Computed values

[hybrid DFT (HSE06)] potassium lanthanum bromide (KLaBr₄) (space group No. 123): cell volume per atom = 34.7 A^3/atom